We ran PET-OMat-S (machine-learned potential) on Y2ZrCu6 (P6/mmm) and found that its mean atomic volume is 17.3 Å3/atom.

When Hf2CuZnO6 (R3) is calculated with MACE-MPA-0 (machine-learned potential), the mean atomic volume is 11.8 Å3/atom.

When Ta4BaC6 (P4/mmm) is calculated with SG4, the mean atomic volume is 14.8 Å3/atom.

We ran DFT (r2SCAN) on AuRuSc2 (Fm-3m) and found that its mean atomic volume is 17.8 Å3/atom.

When Bi2SnZn (Pmmn) (uniaxially strained by +1% along [001]) is calculated with DFT (r2SCAN), the mean atomic volume is 27.6 Å3/atom.

We ran DFT-PBEsol on AlIn3P2Sb2 (Amm2) and found that its mean atomic volume is 28.3 Å3/atom.

When 2H-WTe2 (P63/mmc) (uniaxially strained by -0.75% along [11-20]) is calculated with vdW-DF-C09, the mean atomic volume is 24.7 Å3/atom.

When Ga4AlNAs4 (R3m) is calculated with PET-OMAD-S (machine-learned potential), the mean atomic volume is 20.0 Å3/atom.